formula & space group & case & method & remark & result & measured \\
\hline
Zn$_6$SeTe$_5$ & Pmm2, No. 25 & - & r2SCAN meta-GGA & - & calculated band gap 1.6 eV & - \\
YFe2P2 & I4/mmm & - & HSE12s & - & volume 13 Å³/atom & - \\
La$_3$Ga$_2$ & I4/mmm, No. 139 & (001) biaxial strain, ε = +1.5% & HSEsol & - & calculated band gap 0.0 eV & - \\
CsRbS & P4$_2$/mmc, No. 131 & - & r2SCAN meta-GGA & - & volume 43 Å³/atom & - \\
BaAuInGe$_2$ & I-4m2, No. 119 & at the lattice parameters of BaAuAgGe$_2$ & DFT (PBEsol) & - & density of states within about 0.2 eV of the Fermi level 0.234 states/eV per atom; Drude plasma energy (mean over directions) 3.845 eV; Drude plasma energy (in the basal plane) 3.982 eV; Drude plasma energy (along c) 3.553 eV; resistivity times mean free path, ρλ (mean over directions) 27.26 10⁻¹⁶ Ω m²; resistivity times mean free path, ρλ (in the basal plane) 25.19 10⁻¹⁶ Ω m² & - \\
Al3P2Sb & P3m1 & - & r2SCAN meta-GGA & - & calculated band gap 0.5 eV & - \\
ErCoAg & Imma, No. 74 & at the lattice parameters of ErCoZn & HSE06 hybrid DFT & - & calculated band gap 0.0 eV & - \\
B$_4$PAs$_2$Sb & Pmm2, No. 25 & - & DFT (PBEsol) & - & mean electron mass 0.30 m_e & - \\
SrCaF$_4$ & Cmmm, No. 65 & - & ωB97X & - & calculated smallest direct gap 13.30 eV & - \\
NiPtCu$_8$ & P2/m, No. 10 & - & AM05 & - & density of states within about 0.2 eV of the Fermi level 0.402 states/eV per atom & - \\
Ti$_2$MoAl & P4/mmm, No. 123 & - & PET-OMat-S (machine-learned potential) & - & bulk modulus 130 GPa & - \\
Cd4Zn2SSe5 & P3m1 & - & PET-OMat-S (machine-learned potential) & - & elastic constant C44 15.90 GPa; Poisson's ratio (Hill average) 0.336; longitudinal speed of sound in a polycrystal 3.754 km/s; transverse speed of sound in a polycrystal 1.865 km/s; elastic Debye temperature 207.3 K & - \\
MgCd3S4 & P3m1 & - & MGGAC & - & calculated smallest direct gap 2.564 eV & - \\
InAs & P4/nmm, No. 129 & - & r²SCAN+D3(BJ) & - & density 6.532 g/cm³; mean distance to the nearest neighbour 2.765 Å; lattice constant a 4.585 Å; lattice constant c 4.588 Å; mean distance from the As site to its 4 nearest neighbours 2.765 Å & InAs (zincblende, F-43m): density 5.67 g/cm³ (300 K) \\
Pt5Au & P4/mmm & - & optB88-vdW & - & density of states within about 0.2 eV of the Fermi level 1.542 states/eV per atom & - \\
Al$_7$P$_5$As$_2$ & R3m, No. 160 & - & DFT (PBEsol) & - & calculated band gap 1.1 eV & - \\
MgPb$_2$SnTe$_4$ & P2/m, No. 10 & - & TM & - & volume 31 Å³/atom & - \\
theta-Al$_2$O$_3$ & - & - & GLLB-SC & - & calculated smallest direct gap 8.359 eV & Al2O3 (α, R-3c): band gap 8.8 eV (300 K) \\
IrRhPt$_{10}$ & C2/m, No. 12 & (001) biaxial strain, ε = +3% & DFT (PBEsol) & doubtful & energy relative to the unstrained cell 22.40 meV/atom & - \\
Al$_3$PAsSb & Cm, No. 8 & - & r2SCAN meta-GGA & - & volume 24 Å³/atom & - \\
Ti3Ru2Ga & P4/mmm & on the lattice of Ti3Fe2Ga & vdW-DF-cx & - & density of states within about 0.2 eV of the Fermi level 0.427 states/eV per atom & - \\
CV$_2$ & P-3m1, No. 164 & - & DFT-LDA & without LO-TO splitting & top optical phonon 712 cm-1 & - \\
Mo$_3$Ru$_4$Al & Cmmm, No. 65 & - & r2SCAN meta-GGA & - & volume 14 Å³/atom & - \\
InAl$_2$P$_2$Bi & P3m1, No. 156 & - & PET-OMAD-S (machine-learned potential) & - & lowest optical phonon at the zone centre (negative if imaginary) 18.07 cm⁻¹ & - \\
LaZnPN & R3m, No. 160 & - & MACE-MPA-0 (machine-learned potential) & doubtful: it relaxed to a cell whose proportions differ from the given one's by over 8% & shear modulus (Hill average) 16.57 GPa; Young's modulus (Hill average) 44.85 GPa; elastic constant C11 77.84 GPa; elastic constant C12 52.76 GPa; elastic constant C13 35.07 GPa; elastic constant C33 64.70 GPa & - \\
Pb$_2$CdI$_6$ & P-31m, No. 162 & (0001) biaxial strain, ε = -1.5% & HSE06+D3 & - & strain normal to the (0001) plane 1.288 % & - \\
NaCuGa$_2$O$_4$ & P-6m2, No. 187 & - & DFT (PBEsol) & - & volume 12 Å³/atom & - \\
K$_2$LiYI$_6$ & Fm-3m, No. 225 & - & HSE06 hybrid DFT & - & density 3.683 g/cm³; mean distance to the nearest neighbour 3.209 Å; lattice constant a 11.90 Å; mean distance from the K site to its 12 nearest neighbours 4.209 Å & - \\
SrCa$_2$LaNi & P4/mmm, No. 123 & (100) biaxial strain, ε = -1.5% & SevenNet-l3i5 (machine-learned potential) & - & energy relative to the unstrained cell 2.954 meV/atom; mean in-plane stress, positive in tension -0.882 GPa & - \\
Ti$_2$CuAl$_3$ & R-3m, No. 166 & (11-20) biaxial strain, ε = +0.75% & r²SCAN+D3(BJ) & - & net moment 0.3 μB/atom & - \\
Rb$_3$KBr$_4$F$_4$ & Amm2, No. 38 & - & r2SCAN meta-GGA & - & density 3.668 g/cm³; mean distance to the nearest neighbour 2.527 Å; lattice constant a 5.652 Å; lattice constant b 5.652 Å; lattice constant c 19.59 Å; mean distance from K to its 5 nearest neighbours 2.784 Å & - \\
Li4IClBr2 & I-4 & - & HLE16 & - & mean electronic relative permittivity 2.334; long-wavelength refractive index (mean over directions) 1.528; birefringence (extraordinary less ordinary index) -0.001 & - \\